DFT results

compound, space group, system, functional, remark, result
3R-CuInO2, -, "[0001], [11-20] shear strain component = +2.25%", B3PW91, -, theoretical band gap 2.08 eV
La3IrNi2Pb3, #189, ε_biax = -1.5% in the (0001) plane, DFT-r2SCAN, -, strain normal to the (0001) plane 1.478 %
ordered Ga0.75Al0.25Se0.75S0.25, #156, "+1.5% biaxial strain in (0001), no Poisson relaxation", PET-MAD-S 1.6+D3(BJ) (machine-learned potential), -, "energy relative to the unstrained cell 4.278 meV/atom; mean in-plane stress, positive in tension 1.860 GPa"
ordered Ga0.625Al0.375As, #160, -, PET-MAD-S 1.6 (machine-learned potential), -, volume 22.9 Å³ per atom
CuCo5, #65, ε_biax = +0.75% in the (100) plane, DFT (LDA), -, net magnetic moment 1.31 μB per atom
TiS2, -, "2D sheet, isotropic in-plane strain of +2%", DFT-r2SCAN, -, lowest optical phonon at the zone centre (negative if imaginary) 124.9 cm⁻¹
LiS8, #8, at p = 4.5 GPa, DFT-r2SCAN, -, volume 19.1 Å³ per atom
LiCuHgSiS4, #82, -, PET-OMat-S+D3(BJ) (machine-learned potential), -, formation energy -0.72 eV per atom
La2Si2O7, P21, -, DFT-r2SCAN, -, mean distance from the Si site to its 6 nearest neighbours 1.912 Å
La8As2Sb2SeS3, C2/m, -, DFT-HSE06, -, theoretical band gap 0.00 eV
TaCo, #221, ε_biax = -1% in the (001) plane, DFT (LDA), not the ground state, net magnetic moment 0.00 μB per atom
ordered Al0.75Ga0.25O, #5, ε_biax = +2% in the (001) plane, vdW-DF, -, hole mass (harmonic mean over directions) 1.364 m_e